First-principles data

Calculations on NaAuO2 (C2/m) with HSE06 yield a calculated E<sub>gap</sub> of 3.06 eV.
Calculations on Zr<sub>4</sub>Ir<sub>2</sub>N (Fd-3m, cubic) with r²SCAN yield a calculated E<sub>gap</sub> of 0.00 eV.